DFT results

crystal & space group & method & result \\
\hline
Rb$_{2}$NaIrCl$_{6}$ & P$\bar{3}$m1 & r²SCAN+rVV10 & electron density of states mass 3.8 m_e; effective density of conduction states at 300 K 1.9e+20 per cm³; distance to the next conduction band 0.39 eV; hole mass 4.2 m_e; hole density of states mass 7.0 m_e; effective density of valence states at 300 K 4.6e+20 per cm³ \\
Sr$_{3}$Cu$_{2}$Sc$_{2}$O$_{5}$Se$_{2}$ & I4/mmm & r2SCAN & electron density of states mass 0.35 m_e; effective density of conduction states at 300 K 5.3e+18 per cm³; distance to the next conduction band 0.53 eV; hole mass 1.2 m_e; hole density of states mass 3.6 m_e; effective density of valence states at 300 K 1.7e+20 per cm³ \\
C10H10N2NaO4ReS2 & P-1 & r²SCAN+rVV10 & electron density of states mass 11 m_e; effective density of conduction states at 300 K 9.3e+20 per cm³; distance to the next conduction band 0.00 eV; hole mass 13 m_e; hole density of states mass 11 m_e; effective density of valence states at 300 K 8.8e+20 per cm³ \\
K$_{3}$ErSb$_{2}$O$_{6}$ & P$\bar{3}$m1 & r2SCAN & electron density of states mass 1.2 m_e; effective density of conduction states at 300 K 3.2e+19 per cm³; distance to the next conduction band 1.12 eV; hole mass 1.3 m_e; hole density of states mass 1.3 m_e; effective density of valence states at 300 K 3.5e+19 per cm³ \\
Cs2Rb2TeSe & P4mm & r²SCAN+rVV10 & electron density of states mass 0.34 m_e; effective density of conduction states at 300 K 4.9e+18 per cm³; distance to the next conduction band 0.63 eV; hole mass 4.3 m_e; hole density of states mass 9.3 m_e; effective density of valence states at 300 K 7.1e+20 per cm³ \\
YSiF$_{7}$ & P2$_{1}$/c & r2SCAN & electron density of states mass 9.9 m_e; effective density of conduction states at 300 K 7.8e+20 per cm³; distance to the next conduction band 0.00 eV; hole mass 22 m_e; hole density of states mass 19 m_e; effective density of valence states at 300 K 2.1e+21 per cm³ \\
SrZnOS & Pca2$_{1}$ & r2SCAN & electron density of states mass 0.33 m_e; effective density of conduction states at 300 K 4.7e+18 per cm³; distance to the next conduction band 0.53 eV; hole mass 1.5 m_e; hole density of states mass 1.6 m_e; effective density of valence states at 300 K 4.9e+19 per cm³ \\
K$_{2}$MnP$_{2}$S$_{6}$ & P2$_{1}$/c & r²SCAN+rVV10 & electron density of states mass 5.9 m_e; effective density of conduction states at 300 K 3.6e+20 per cm³; distance to the next conduction band of its spin 0.00 eV; hole mass 4.4 m_e; hole density of states mass 3.9 m_e; effective density of valence states at 300 K 1.9e+20 per cm³ \\
Pb$_{2}$CdUS$_{6}$ & R3 & r²SCAN+rVV10 & electron density of states mass 33 m_e; effective density of conduction states at 300 K 4.7e+21 per cm³; distance to the next conduction band 0.21 eV; hole mass 3.6 m_e; hole density of states mass 12 m_e; effective density of valence states at 300 K 1e+21 per cm³ \\
orthorhombic AgSCN & Pnnm & r2SCAN & electron density of states mass 0.86 m_e; effective density of conduction states at 300 K 2e+19 per cm³; distance to the next conduction band 0.36 eV; hole mass 1.4 m_e; hole density of states mass 2.1 m_e; effective density of valence states at 300 K 7.8e+19 per cm³ \\
Li$_{2}$AgCaF$_{8}$ & C2/m & r2SCAN & electron density of states mass 11 m_e; effective density of conduction states at 300 K 9e+20 per cm³; distance to the next conduction band of its spin 0.03 eV; hole mass 9.1 m_e; hole density of states mass 23 m_e; effective density of valence states at 300 K 2.8e+21 per cm³ \\
C$_{16}$H$_{20}$CuN$_{4}$O$_{6}$ & P$\bar{1}$ & r²SCAN+rVV10 & electron density of states mass 14 m_e; effective density of conduction states at 300 K 1.3e+21 per cm³; distance to the next conduction band of its spin 1.12 eV; distance to the conduction bottom of the other spin 1.13 eV; hole density of states mass 11 m_e; effective density of valence states at 300 K 8.7e+20 per cm³ \\
KMnAuS2 & Cmme & r²SCAN+rVV10 & electron density of states mass 0.57 m_e; effective density of conduction states at 300 K 1.1e+19 per cm³; distance to the next conduction band of its spin 0.25 eV; hole mass 2.0 m_e; hole density of states mass 3.6 m_e; effective density of valence states at 300 K 1.7e+20 per cm³ \\
Cu(NH$_{3}$)$_{2}$CO$_{3}$ & P2$_{1}$/c & r²SCAN+rVV10 & electron density of states mass 27 m_e; effective density of conduction states at 300 K 3.6e+21 per cm³; distance to the next conduction band of its spin 0.00 eV; hole mass 20 m_e; hole density of states mass 18 m_e; effective density of valence states at 300 K 2e+21 per cm³ \\
ZnInON & Pca2$_{1}$ & r2SCAN & electron density of states mass 0.085 m_e; effective density of conduction states at 300 K 6.2e+17 per cm³; distance to the next conduction band 3.30 eV; hole mass 2.1 m_e; hole density of states mass 3.3 m_e; effective density of valence states at 300 K 1.5e+20 per cm³ \\
Cu$_{2}$FeSiSe$_{4}$ & I$\bar{4}$2m & r2SCAN & electron density of states mass 3.8 m_e; effective density of conduction states at 300 K 1.9e+20 per cm³; distance to the next conduction band of its spin 0.25 eV; hole mass 1.7 m_e; hole density of states mass 2.5 m_e; effective density of valence states at 300 K 1e+20 per cm³ \\
KLi$_{2}$RhF$_{6}$ & C2/c & r2SCAN & electron density of states mass 5.2 m_e; effective density of conduction states at 300 K 3e+20 per cm³; distance to the next conduction band 0.00 eV; hole density of states mass 33 m_e; effective density of valence states at 300 K 4.8e+21 per cm³; distance to the next valence band 0.00 eV \\
NH$_{4}$SCN & P2$_{1}$/c & r²SCAN+rVV10 & electron density of states mass 2.0 m_e; effective density of conduction states at 300 K 7.2e+19 per cm³; distance to the next conduction band 0.00 eV; hole mass 3.7 m_e; hole density of states mass 5.1 m_e; effective density of valence states at 300 K 2.9e+20 per cm³ \\
CaIrF$_{6}$·2H$_{2}$O & P2$_{1}$/c & r2SCAN & electron density of states mass 25 m_e; effective density of conduction states at 300 K 3.2e+21 per cm³; distance to the next conduction band of its spin 0.00 eV; hole mass 13 m_e; hole density of states mass 9.1 m_e; effective density of valence states at 300 K 6.9e+20 per cm³ \\
In2AsP & P-4m2 & r²SCAN+rVV10 & electron density of states mass 0.045 m_e; effective density of conduction states at 300 K 2.4e+17 per cm³; distance to the next conduction band 1.21 eV; hole mass 0.45 m_e; hole density of states mass 1.2 m_e; effective density of valence states at 300 K 3.2e+19 per cm³ \\
Ca2CrTaO6 & I4/m & r²SCAN+U & electron density of states mass 1.7 m_e; effective density of conduction states at 300 K 5.7e+19 per cm³; distance to the next conduction band of its spin 0.22 eV; hole mass 5.4 m_e; hole density of states mass 9.4 m_e; effective density of valence states at 300 K 7.2e+20 per cm³ \\
C$_{10}$H$_{9}$ClN$_{4}$S & P$\bar{1}$ & r²SCAN+rVV10 & electron density of states mass 7.6 m_e; effective density of conduction states at 300 K 5.2e+20 per cm³; distance to the next conduction band 0.13 eV; hole mass 4.1 m_e; hole density of states mass 3.6 m_e; effective density of valence states at 300 K 1.7e+20 per cm³ \\
C$_{18}$H$_{16}$FNO$_{2}$ & P2$_{1}$ & r²SCAN+rVV10 & electron density of states mass 15 m_e; effective density of conduction states at 300 K 1.5e+21 per cm³; distance to the next conduction band 0.00 eV; hole mass 19 m_e; hole density of states mass 13 m_e; effective density of valence states at 300 K 1.1e+21 per cm³ \\
CsK$_{2}$At$_{3}$ & P$\bar{3}$m1 & r²SCAN+rVV10 & electron density of states mass 0.28 m_e; effective density of conduction states at 300 K 3.8e+18 per cm³; distance to the next conduction band 1.24 eV; hole mass 2.4 m_e; hole density of states mass 3.0 m_e; effective density of valence states at 300 K 1.3e+20 per cm³ \\